## TaNbS (P4/nmm, tetragonal)
r2SCAN+rVV10 results
V/N: 17 Å³/atom

## NiAlGe₂ (R3̄m, rhombohedral)
DFT (r2SCAN) results
V/N: 18 Å³/atom

## Cu₂Cd₃O₅ (C2/c, monoclinic)
r2SCAN+U results
V/N: 12 Å³/atom

## Mn₃Ni₈Al₅ (Pm3̄m, cubic)
DFT (r2SCAN) results
V/N: 12 Å³/atom

## CaMgTe₂ (R3̄m, rhombohedral)
r2SCAN+rVV10 results
V/N: 29 Å³/atom

## SrSnO (P-1)
DFT (r2SCAN) results
V/N: 24 Å³/atom

## HfTiMn3Si (P63mc)
DFT (r2SCAN) results
V/N: 14 Å³/atom

## PtWCl₆ (C2/m, monoclinic)
r2SCAN+rVV10 results
V/N: 24 Å³/atom